First-principles data

MnB4 (Immm), +0.5% biaxial strain in the (001) plane; DFT-PBEsol; net magnetization: 0.11 μB per atom
Mn4Ru8SbAs3 (Pm-3m), -2.25% uniaxial strain along [001]; DFT-PBEsol; net magnetization: 0.99 μB per atom